Q: What does LDA give for an antiparallel bilayer of PtS2 on GaS sliding from AbbA BaC to AbbA CbA stacking (site order bottom to top, uppercase = anion, coherently strained layers) (remark: not checked against measurements)?
A: The peak interlayer shear stress (out of AbbA CbA stacking) is 601 MPa.

Q: What does LDA give for a parallel bilayer of HfS2 on GaS sliding from AbbA BcA to AbbA CaB stacking (sites lettered from the bottom, anions in capitals, strained to a common lattice) (remark: not checked against measurements)?
A: The peak interlayer shear stress (out of AbbA BcA stacking) is 421 MPa.

Task: estimate the r²SCAN+rVV10 result for an antiparallel PtSe2 homobilayer switching from AbC AcB to AbC BaC stacking by interlayer sliding (under -2% biaxial strain, stacking listed bottom to top, anions in uppercase) (remark: not checked against measurements).
Answer: maximum interlayer shear stress 461 MPa, 2D stiffness coefficient C11 of a single layer 85.6 N/m and 2D stiffness coefficient C12 of a single layer 25.9 N/m

Q: What does LDA give for an antiparallel bilayer of CdI2-type CaCl2 on InSe sliding from AbbA BaC to AbbA CbA stacking (sites lettered from the bottom, anions in capitals, strained to a common lattice) (remark: not checked against measurements)?
A: The peak interlayer shear stress (out of AbbA BaC stacking) is 308 MPa.

Q: What does r²SCAN+rVV10 give for an antiparallel bilayer of SnSe2 sliding from AbC AcB to AbC BaC stacking (at -4% biaxial strain, sites lettered from the bottom, anions in capitals) (remark: not checked against measurements)?
A: The maximum interlayer shear stress is 303 MPa, the 2D stiffness coefficient C11 of a single layer is 95.9 N/m and the 2D stiffness coefficient C12 of a single layer is 28.7 N/m.

Q: What does r²SCAN+rVV10 give for an antiparallel bilayer of GaSe sliding from AbbA BaaB to AbbA CbbC stacking (stacking listed bottom to top, anions in uppercase) (remark: not checked against measurements; the shear stress is rough)?
A: The peak interlayer shear stress (out of AbbA BaaB stacking) is 273 MPa.

Task: estimate the LDA result for a bilayer of WSSe (S-W-Se from the bottom) sliding from AbA BcB to AbA CaC stacking (stacking listed bottom to top, anions in uppercase) (remark: not checked against measurements).
Answer: peak interlayer shear stress (out of AbA BcB stacking) 687 MPa

Task: estimate the r²SCAN+rVV10 result for a parallel bilayer of HfS2 on H-MoTe2 sliding from AbA BcA to AbA CaB stacking (site order bottom to top, uppercase = anion, coherently strained layers) (remark: not checked against measurements; rough, as the gap is nearly or fully closed).
Answer: peak interlayer shear stress (out of AbA BcA stacking) 490 MPa

Task: estimate the r²SCAN+rVV10 result for an antiparallel bilayer of HfSe2 on GaSe sliding from AbbA BaC to AbbA CbA stacking (site order bottom to top, uppercase = anion, coherently strained layers) (remark: not checked against measurements; the shear stress is rough).
Answer: peak interlayer shear stress (out of AbbA CbA stacking) 352 MPa

Q: What does LDA give for a parallel bilayer of SnSe2 on HfSe2 sliding from AbC AbC to AbC BcA stacking (sites lettered from the bottom, anions in capitals, strained to a common lattice) (remark: not checked against measurements)?
A: The peak interlayer shear stress (out of AbC AbC stacking) is 481 MPa.

Q: What does LDA give for a bilayer of WSSe (Se-W-S from the bottom) on MoSSe (S-Mo-Se from the bottom) sliding from AbA BaB to AbA CbC stacking (site order bottom to top, uppercase = anion, coherently strained layers) (remark: not checked against measurements)?
A: The ideal interlayer shear strength for sliding from AbA BaB stacking is 914 MPa.

Q: What does LDA give for a bilayer of PtSSe (S-Pt-Se from the bottom) on H-MoTe2 sliding from AbA BcA to AbA CaB stacking (site order bottom to top, uppercase = anion, coherently strained layers) (remark: not checked against measurements)?
A: The peak interlayer shear stress (out of AbA BcA stacking) is 1186 MPa.